Computed values

Ti4TaFe5 in P4/mmm by DFT-r2SCAN (remark: doubtful; without LO-TO splitting) → highest optical phonon frequency at Γ 376 cm-1
In3GaAl4Sb8 in Pm, neutral V(Sb) center (site 3 of 8), 32-atom cell, chemical potentials of the pure elements by r²SCAN+D4 → formation energy E_f 2.39 eV
Sr2NiAuN in P4/mmm, neutral H(i) center, 30-atom simulation cell by DFT-r2SCAN → electronic density of states near the Fermi level (within about 0.4 eV) 0.480 states/eV per atom
Sr2CdSb2 (010) surface in Cmc21, 8.8 Å thick film by r²SCAN+SOC (remark: doubtful: it includes the strain energy of another functional's geometry) → surface energy per unit area 0.60 J m⁻²
ZrNi2Si2 in I4/mmm, Re(Ni) center, 1 in every 10 substituted by DFT-HSE06 → substitution energy 1.21 eV
Pd2Al, (001) thin film, t ≈ 15 Å, outermost Pd atoms replaced with Ag by DFT (LDA) → theoretical Eg 0.00 eV
Mg2ZrTi (110) surface in P4mm, 8.4 Å thick film by DFT-r2SCAN → surface energy per unit area 1.36 J m⁻²
TiAuAl in P-6m2, (11-20) surface, 4.3 Å film by MS-B86bl (remark: doubtful: it includes the strain energy of another functional's geometry) → surface energy per unit area 1.62 J m⁻²
Nb7Ir6 in R-3m by r²SCAN+rVV10 → electronic density of states near the Fermi level (within about 0.4 eV) 0.803 states/eV per atom
PbRuTeO6 (11-20) surface in P312, 5.3 Å thick film by MACE-MPA-0 (machine-learned potential) → surface energy per unit area 0.38 J m⁻²
B3N2P in C222, neutral V(N) center (site 3 of 3), 24-atom simulation cell by DFT-r2SCAN → mean outward NN displacement Δr around the defect 0.046 angstrom, maximum host-atom displacement Δr_max 0.329 angstrom
CaAl2S2Se2 in Cccm, neutral S(Se) center, 56-atom cell, chemical potentials of the pure elements by DFT-r2SCAN → formation energy E_f -0.41 eV
ScPO4 in Cmcm by SevenNet-l3i5 (machine-learned potential) → incompressibility 87 GPa
Ba3Ca (11-20) surface in P-6m2, 8.4 Å thick film by vdW-DF3-opt2 (remark: doubtful: a label or description may not fit the structure that was computed) → E_vac − EF 2.61 eV
Hf2N in Pnnm, (010) surface, 8.2 Å film by r²SCAN+D3(BJ)+SOC (remark: doubtful: it includes the strain energy of another functional's geometry) → surface energy per unit area 2.98 J m⁻²
SrCa4S5 in C2/m, neutral V(S) center (next to 5 Ca and 1 Sr), 30-atom simulation cell by DFT-PBEsol → theoretical widest band gap in the vicinity of the Fermi level 2.064 eV, theoretical HOMO-LUMO energy gap ΔEHL 0.049 eV